DFT results

a-InGaZnO₄ at a low density of 5.24 g/cm³, Ga atom (bonded to 4 O at 1.80 to 1.89 Å) (the lower in coupling of 2 such), defect-free, melt-quenched sample 2 by HSE06 on r2SCAN geometries (remark: such values missed their lab check; a learned potential made the glass; the sign means little, as η is near 1) => ⁷¹Ga quadrupolar coupling constant C_Q -18.4 MHz
Ga₂O₃ (amorphous), Ga atom (neighbours O at 1.86, 1.88, 2.05 and 2.15 Å; H at 1.64 Å; nearest metal Ga at 3.07 Å; 1.64 Å from the defect) at an O vacancy holding one H (charge +1; as H on metal; the missing O was bonded to 3 Ga; nearest metals Ga at 1.8 Å, Ga at 1.8 Å, Ga at 2.6 Å, Ga at 3.1 Å and Ga at 3.4 Å) by DFT-r2SCAN (remark: such values missed their lab check; a learned potential made the glass) => ⁷¹Ga quadrupolar coupling constant C_Q 15.0 MHz, quadrupolar asymmetry parameter ηQ 0.89